r2SCAN gives Cd6SSe2Te3 (Cm, monoclinic) a formation energy of -0.65 eV per atom.
LDA gives SrPdAuSi2 (I-4m2, tetragonal) (remark: doubtful: it includes the strain energy of another functional's geometry) a formation energy of -0.68 eV per atom.